Simulation summary

Calculations on a pair made of N on the O site and N on the O site (NO–NO) in rutile GeO$_2$ in P4$_2$/mnm (charge 0, spin 1, about C2h symmetry, nucleus: Ge with 5 O at 1.86 to 1.92 Å and 1 N at 1.91 Å, 1.91 Å from the atom with the most spin, mean of 4 alike) with PBEsol on HSE06 geometries (remark: the isotropic part lacks core polarization) yield a ⁷³Ge isotropic HF parameter a of 9.13 MHz and a b(⁷³Ge) (hyperfine tensor with A∥ = a + 2b) of 0.18 MHz.
With DD-PBE0 on HSE06 geometries, we obtain for a pair made of an interstitial H atom and a substitutional Sn dopant (H$_{i}$–Sn$_{Ge}$) in Ge-I (at the measured lattice, charge 0, spin 1/2, about C3v symmetry, nucleus: Ge with 3 Ge at 2.43 to 2.45 Å and 1 Sn at 2.60 Å, 2.6 Å from the atom with the most spin, mean of 3 alike) (remark: this charge is never the stable one; sensitive to the k-mesh; rough, as it's sensitive to the k-mesh; the isotropic part lacks core polarization) a ⁷³Ge isotropic HF parameter a of -5.11 MHz and a b(⁷³Ge) (hyperfine tensor with A∥ = a + 2b) of -1.46 MHz.
Calculations on Ge on La's site next to interstitial H in hexagonal La2O3 in P-3m1 (charge +1, spin 1/2, about Cs symmetry, nucleus: Ge with 4 O at 1.86 to 1.93 Å, part of the defect and with the most spin) with PBEsol on HSE06 geometries (remark: this charge is never the stable one; the isotropic part lacks core polarization) yield a ⁷³Ge isotropic HF parameter a of -544 MHz and a b(⁷³Ge) (hyperfine tensor with A∥ = a + 2b) of -9.66 MHz.
With PBEsol on HSE06 geometries, we obtain for Mn on the Si site (MnSi) in zincblende SiGe in F$\bar{4}$3m (an ordered alloy, charge 0, spin 3/2, about C3v symmetry, nucleus: Ge with 4 Si at 2.40 to 2.41 Å, 6.05 Å from the atom with the most spin, mean of 6 alike) (remark: may be spin-contaminated; sensitive to the k-mesh; the isotropic part lacks core polarization) a ⁷³Ge isotropic HF parameter a of 0.25 MHz and a b(⁷³Ge) (hyperfine tensor with A∥ = a + 2b) of 0.29 MHz.
With HSE, we obtain for a pair made of Ge on the Al site and Be on the Al site (GeAl–BeAl) in w-AlN (charge -1, spin 1/2, about Cs symmetry, nucleus: Ge with 4 N at 1.95 to 2.00 Å, part of the defect and with the most spin) (remark: this charge is never the stable one; the isotropic part lacks core polarization) a ⁷³Ge isotropic HF parameter a of -495 MHz and a b(⁷³Ge) (hyperfine tensor with A∥ = a + 2b) of -8.77 MHz.
With r²SCAN on HSE06 geometries, we obtain for a pair made of the Y vacancy and Ge on the Y site (VY–GeY) in cubic Y$_2$O$_3$ (charge -1, spin 1/2, on the Y site with 6 O at a mean 2.28 Å and the Y site with 6 O at a mean 2.28 Å, about C1 symmetry, nucleus: Ge with 4 O at 1.76 to 1.81 Å, part of the defect, 2.85 Å from the atom with the most spin) (remark: this charge is never the stable one; the isotropic part lacks core polarization) a ⁷³Ge isotropic HF parameter a of 1.90 MHz and a b(⁷³Ge) (hyperfine tensor with A∥ = a + 2b) of 0.08 MHz.
Calculations on Ge on the P site (GeP) in 3C-GaP (charge 0, spin 1/2, about C1 symmetry, nucleus: Ge with 4 Ga at 2.38 to 2.52 Å, part of the defect and with the most spin) with r²SCAN on HSE06 geometries (remark: sensitive to the k-mesh; the isotropic part lacks core polarization) yield a ⁷³Ge isotropic HF parameter a of 5.33 MHz and a b(⁷³Ge) (hyperfine tensor with A∥ = a + 2b) of -13.3 MHz.
With HSE, we obtain for Ge on Si's site next to Hf on Si's site in α-quartz SiO2 in P3221 (charge -1, spin 1/2, about C1 symmetry, nucleus: Ge with 4 O at 1.79 to 1.96 Å, part of the defect and with the most spin) (remark: a lower, rearranged state exists; the isotropic part lacks core polarization) a ⁷³Ge isotropic HF parameter a of -785 MHz and a b(⁷³Ge) (hyperfine tensor with A∥ = a + 2b) of -16.9 MHz.